crystal; case; functional; remark; result
an adlayer of EtCp on Al/Ru-terminated RuAl(110); 1.77 nm² cell; rev-vdW-DF2; -; "work function at an adsorbate density of 0.6 nm⁻² 4.34 eV; average Bader charge per adsorbate at a coverage of 0.6 nm⁻² -0.72 e; work function at an adsorbate density of 1.1 nm⁻² 3.99 eV; average Bader charge per adsorbate at a coverage of 1.1 nm⁻² -0.79 e; work function at an adsorbate density of 1.7 nm⁻² 3.65 eV; average Bader charge per adsorbate at a coverage of 1.7 nm⁻² -0.80 e"
rearranged form of bare β-Ga2O3(010), then modified (O replaced by 2 Cl: 0.7 per nm²); recoil ejection of GaCl from the surface, E_kick = 10.31 eV away from the surface along its normal, on GaCl as a whole incl. bridging ligands, single run, 3 Ga-O and 1 Cl-Ga anchoring bonds, Ga 0.93 Å below the topmost atom, 1.37 nm² cell, 0 K, fragment tracked as kicked atoms with attached ligands, dissociated ones removed; r²SCAN molecular dynamics; -; "force opposing the fragment's departure at 13.49 fs 4.61 eV/Å; force opposing the fragment's departure at 26.52 fs 5.08 eV/Å; force opposing the fragment's departure at 42.05 fs 3.78 eV/Å; force opposing the fragment's departure at 62.44 fs 1.27 eV/Å; force opposing the fragment's departure at 85.98 fs 1.49 eV/Å; force opposing the fragment's departure at 112.21 fs 2.54 eV/Å"
amorphous In-Ga-Zn oxide (In:Ga:Zn = 1:2:1); "O atom (bonded to 1 Ga and 3 Zn; to 1 Ga and 2 Zn without the defect; 2.75 Å from the defect) at interstitial H (charge -1; as H on metal; nearest metals Zn at 1.6 Å, Ga at 1.8 Å, Ga at 2.6 Å, Ga at 3.2 Å and In at 3.2 Å)"; DFT-r2SCAN; "such values missed their lab check; a learned potential made the glass; usually not the lowest form at this charge; includes a lasting rearrangement of the glass"; "C_Q(¹⁷O) -3.45 MHz; quadrupolar asymmetry parameter η_Q 0.68"
defect-free freestanding 1H-WSe2 monolayer with one F atom on it; -; HSE06-D3(BJ) on r²SCAN+rVV10 geometries; "r2SCAN+rVV10 missed the one such barrier measured; the atom probably desorbs more easily than it passes; partly strain, at r2SCAN+rVV10's lattice constant"; permeation barrier across the sheet relative to the landing site 3.15 eV
regular near-interface C-C bond in SiO2/polar-face 4H-SiC (model 4); 1.1 Å into the 4H-SiC from interface 1, the Si face, (0001), of 4H-SiC against SiO2, total charge +1, reaction: among the atoms of C-H-C, a step that breaks C-H and forms C-C and O-H; DFT-HSE06; "one path at one site in one model; a more direct path may be much lower; the products have a lower arrangement; not checked against measurements"; reverse energy barrier 1.12 eV
amorphous In-Ga-Zn oxide (In:Ga:Zn = 1:3:2); "Ga atom (with a share of the trapped electrons; neighbours O at 1.84, 1.89 and 1.90 Å; nearest metal Ga at 2.50 Å; 1.58 Å from the defect) at an O vacancy with one H 2.2 Å away (charge -1; as H on metal; the missing O was bonded to 3 Ga; the metals nearest to the vacant site are Ga at 1.6 Å, Ga at 1.6 Å, Ga at 2.5 Å, Ga at 3.2 Å and Ga at 3.3 Å)"; HSE06 ΔSCF on r²SCAN geometries; "not checked against measurements; a learned potential made the glass; metals trap two of the electrons, and in HSE06 such forms are almost never as stable as charge +1; without the cell's charged background, about 0.2 eV higher per unit of positive charge"; E_B(Ga 2p) − ⟨E_B(Ga 2p, defect-free film)⟩ -0.43 eV
glassy La2Hf2O7; reaction La-O + NH3 → La-NH2 + H-O of one molecule with one La-O bond, for one 2.43 Å bond chosen for a low-energy transition state, attacked La bonded to 5 O, leaving O bonded to 1 Hf and 2 La at 118° and 129° to that bond; r²SCAN on r²SCAN+rVV10 geometries; "the same calculation in r2SCAN+rVV10 missed its lab check on reaction energies; a learned potential made the glass; other bonds change too; the search is unsure in glasses with a metal; the attacked bond doesn't fully break"; ΔE_rxn (vs. free molecule + empty glass, negative = favourable) 0.34 eV
SiH2I2 on Si-terminated Mo3Si(110) with 5.9 I atoms per nm² preadsorbed; periodic surface cell of 1.35 square nanometres; rev-vdW-DF2; -; "d(I–Si) in the adsorbate 2.46 angstrom; d(Si–H) in the adsorbate 1.49 angstrom"
Si(100)-(2×1), with one F on each dimer atom; "O atom (in C2H5O; bonded to C, and to Si of the surface) of reacted Si(OEt)4 (split into C6H15FO3Si (with F from the slab, with no bond to the surface) and C2H5O (on Si)), coverage 0.85 per nm²"; HSE06 ΔSCF on r²SCAN+rVV10 geometries; "not checked against measurements; other products may be lower"; O 1s core-level shift relative to O bonded to C and Si in gas-phase TEOS -0.24 eV
bixbyite Y2O3; cobalt-on-yttrium substitution, charge +2, spin 3, on the Y site with 6 O at a mean 2.28 Å, about C1 symmetry, nucleus: O with 3 Y at 2.25 to 2.35 Å, 2.85 Å from the atom with the most spin; DD-PBE0 on HSE06 geometries; a lower, rearranged state exists; "¹⁷O isotropic hyperfine coupling constant -6.80 MHz; uniaxial hyperfine constant b of the oxygen-17 nucleus (A∥ = a + 2b) -20.7 MHz; ¹⁷O quadrupolar coupling constant C_Q -14.9 MHz; spin density integrated over the atom's Voronoi cell 0.828 electrons"
the reaction Pt(CH3)3(Cp)* → Pt(CH2)(CH3)2(Cp)* + H* on Pt(111); -; RPBE//rev-vdW-DF2; the reactant is unbound in this method, so this means little; activation barrier relative to the adsorbed reactant 0.78 eV
β-Si3N4(10-10) slab capped with 4.5 NH2/nm² and 4.5 NH/nm²; etch step (*N)3Si(NH2) + HF(g) → (*N)2SiF(NH2) + *NH (HF breaking the Si-N back bond), lateral cell size: 1.32 nm²; rev-vdW-DF2//r²SCAN+rVV10; not checked against measurements; "E_ads = E(surface + reactant) − E(surface) − E(reactant) -0.84 eV; reaction energy ΔE_r (product relative to isolated reactants) -0.48 eV; reaction energy E_rxn of product formation at the best site located, referenced to infinitely separated reactants -0.77 eV"